First-principles data

* ordered BaSi0.25Ge0.75 (#8), -0.8% uniaxial strain along [010]: MACE-MPA-0 (machine-learned potential) strain energy 0.300 meV per atom, uniaxial stress (tension positive) -0.363 GPa
* In3TiCu2O6 (#12): DFT (PBEsol) (remark: doubtful) spin polarisation of the electronic states near the Fermi level 8.88 %
* Ir3Pt4Cu (#123): HSE03 average volume per atom 14.4 Å³/atom
* BaSnF6 (Fm-3m), +1.6% biaxial strain in the (111) plane: hybrid DFT (HSE06) lattice parameter a 9.137 Å, crystal density 3.226 g/cc, avg. NN distance r_NN 2.054 Å, minimum first-shell coordination distance d_min of Sn 1.977 Å, distance from Sn to its farthest first-shell neighbor 1.977 Å, lattice strain perpendicular to the (111) planes -2.668 %
* Ti3Nb3CN5 (#156), on the lattice of Ti3Cr3CN5: hybrid DFT (HSE06) calculated E_g 0.00 eV
* NiPdSn2S6 (#8): r2SCAN+rVV10 m_e* 0.47 m_0
* Sc5Ag4Al (P4/mmm), -0.75% biaxial strain in the (100) plane: TM N(E) within ~0.2 eV of E_F 0.750 states/eV per atom
* Ca2Nb2O7 (#12), -1% biaxial strain in the (001) plane: DFT (PBEsol) (remark: doubtful) m_e* 2.59 m_0
* L12 TiAl3, -0.75% biaxial strain in the (001) plane: hybrid DFT (HSE06) calculated E_g 0.00 eV; vs experiment: unstrained TiAl3 (phase not stated): band gap = 0 eV (metallic, no gap)
* Sc4IrCo3 (#123): SevenNet-l3i5 (machine-learned potential) bulk modulus B 136 GPa
* HP1-SiS2, -3.6% uniaxial strain along [001], other dimensions held: HSE06+D3 calculated minimum direct energy gap 4.366 eV, hole effective mass m_h* harmonically averaged over directions 1.256 m_0, strain energy 7.229 meV per atom, uniaxial stress (tension positive) -2.707 GPa
* Ge3Si (P21/m), +2% biaxial strain in the (001) plane: DFT (r2SCAN) (remark: without LO-TO splitting) maximum zone-center phonon frequency (no LO-TO splitting) 452 cm⁻¹